Computed values

With DFT-HSE06, we obtain for a (10-11)-oriented Ba3MgPtO6 surface (space group R-3c, no. 167) (O termination above BaMg, from the bulk band edges) an electron affinity of 0.10 eV.
Calculations on AmSe2I2 (space group P-1, no. 2) with r2SCAN+rVV10 yield a N(E_F) including spin-orbit coupling of 0.29 per eV per atom.
With DFT-r2SCAN, we obtain for a (110)-oriented Ba3Ta5O15 surface (space group P4/mbm, no. 127) (a half layer of O termination above a half layer of Ba, O, a half layer of O and Ta2O2) a mean in-plane tensile surface stress of 2.0 N/m.
Calculations on an Al antisite on the P site (Al_P) in Ca3Al2P4 (space group C2/c, no. 15) (at (0.11, 0.33, 0.48), Wyckoff 8f, defect E_form minimized over allowed chemical potentials) with r2SCAN with HSE06 band edges (remark: further charges may be stable) yield a midgap formation energy of 2.33 eV.
Calculations on interstitial H (H_i) in CaIn2O4 (space group Fd-3m, no. 227) with DD-RSH-CAM yield a transition level ε(+1/0) measured from the VBM of 4.89 eV and a transition level ε(+1/0) measured down from the CBM of 0.05 eV.
Calculations on a (010)-oriented YTaO4 surface (space group P21/c, no. 14) (O termination above O and YTa, from the bulk band edges) with DFT-r2SCAN yield an ionization energy of 7.58 eV.
Calculations on N on O's site next to Sc on Hf's site in monoclinic HfO2 (space group P21/c) with DFT-r2SCAN yield a metastable transition level ε(+1/0) measured from the VBM of 1.47 eV, a metastable transition level ε(0/-1) measured from the VBM of 1.22 eV and a metastable transition level ε(-1/-2) measured from the VBM of 1.30 eV.
With DFT-HSE06, we obtain for a Ru vacancy (V_Ru) in beta-RuP4 (space group P-1, no. 2) (lattice site 2i, frac. coords [0.06, 0.63, 0.33]) (remark: further charges may be stable) a transition level ε(-1/-2) measured from the VBM of 1.11 eV and a transition level ε(-1/-2) measured down from the CBM of 0.81 eV.